Q: What does PET-MAD-S 1.6 (machine-learned potential) give for Ga7P3As3Sb (R3m)?
A: The shear modulus (Hill average) is 41.74 GPa, the Young's modulus (Hill average) is 103.5 GPa, the elastic constant C11 is 127.5 GPa, the elastic constant C12 is 38.58 GPa, the elastic constant C13 is 30.76 GPa and the elastic constant C33 is 141.3 GPa.

Task: estimate the DFT (PBEsol) result for CdNa2GeS4 (I-4).
Answer: shear modulus (Hill average) 8.67 GPa, Young's modulus (Hill average) 23.76 GPa, elastic constant C11 59.82 GPa, elastic constant C12 27.24 GPa and elastic constant C13 30.39 GPa

Q: What does PET-MAD-S 1.6 (machine-learned potential) give for Al6PSb5 (P3m1)?
A: The shear modulus (Hill average) is 29.45 GPa, the Young's modulus (Hill average) is 75.04 GPa, the elastic constant C11 is 96.51 GPa, the elastic constant C12 is 38.47 GPa, the elastic constant C13 is 27.97 GPa and the elastic constant C33 is 116.8 GPa.

Task: estimate the BEEF-vdW result for CrMo2W (F-43m).
Answer: shear modulus (Hill average) 121.0 GPa, Young's modulus (Hill average) 314.5 GPa, elastic constant C11 465.0 GPa, elastic constant C12 160.4 GPa, elastic constant C44 103.7 GPa and Poisson's ratio (Hill average) 0.300

Task: estimate the SevenNet-l3i5 (machine-learned potential) result for IrPt4 (I4/m).
Answer: shear modulus (Hill average) 68.16 GPa, Young's modulus (Hill average) 188.7 GPa, elastic constant C11 349.5 GPa, elastic constant C12 222.9 GPa, elastic constant C13 243.4 GPa and elastic constant C33 330.3 GPa

Task: estimate the SevenNet-0 (machine-learned potential) result for Sn2ZnLa (P4/nmm).
Answer: shear modulus (Hill average) 9.69 GPa, Young's modulus (Hill average) 27.27 GPa, elastic constant C11 72.20 GPa, elastic constant C12 49.48 GPa, elastic constant C13 41.48 GPa and elastic constant C33 49.78 GPa

Task: estimate the PET-OMat-S (machine-learned potential) result for PdLaSi (I41md).
Answer: shear modulus (Hill average) 19.73 GPa, Young's modulus (Hill average) 54.95 GPa, elastic constant C11 103.2 GPa, elastic constant C12 67.15 GPa, elastic constant C13 77.57 GPa and elastic constant C33 124.9 GPa

Task: estimate the PET-MAD-S 1.6 (machine-learned potential) result for Ga2Pd2LuBa (P-3m1).
Answer: shear modulus (Hill average) 25.02 GPa, Young's modulus (Hill average) 66.60 GPa, elastic constant C11 121.5 GPa, elastic constant C12 58.35 GPa, elastic constant C13 40.90 GPa and elastic constant C33 84.23 GPa

Task: estimate the MACE-MPA-0 (machine-learned potential) result for Be4KSb3 (P4/mmm).
Answer: shear modulus (Hill average) 14.01 GPa, Young's modulus (Hill average) 37.71 GPa, elastic constant C11 85.01 GPa, elastic constant C12 7.72 GPa, elastic constant C13 30.49 GPa and elastic constant C33 59.13 GPa

Task: estimate the SevenNet-0 (machine-learned potential) result for AuPd4Sc (F-43m).
Answer: shear modulus (Hill average) 37.22 GPa, Young's modulus (Hill average) 102.7 GPa, elastic constant C11 173.5 GPa, elastic constant C12 126.4 GPa, elastic constant C44 50.56 GPa and Poisson's ratio (Hill average) 0.380

Task: estimate the SevenNet-l3i5 (machine-learned potential) result for MoAu2Cu (P4mm).
Answer: shear modulus (Hill average) 26.91 GPa, Young's modulus (Hill average) 76.26 GPa, elastic constant C11 240.6 GPa, elastic constant C12 117.7 GPa, elastic constant C13 130.8 GPa and elastic constant C33 163.0 GPa

Task: estimate the rVV10 result for InBiSb2S6 (Cm).
Answer: shear modulus (Hill average) 18.95 GPa, Young's modulus (Hill average) 48.44 GPa and Poisson's ratio (Hill average) 0.278